Calculated properties

| crystal | space group | functional | titanium 3d occupation number per atom | centre of gravity of the occupied Ti 3d states with respect to the Fermi energy [eV] | niobium 4d occupation number per atom | centre of gravity of the occupied Nb 4d states with respect to the Fermi energy [eV] |
|---|---|---|---|---|---|---|
| Ti3Nb13 | Amm2 | DFT-r2SCAN | 2.7 | -1.18 | 4.3 | -1.66 |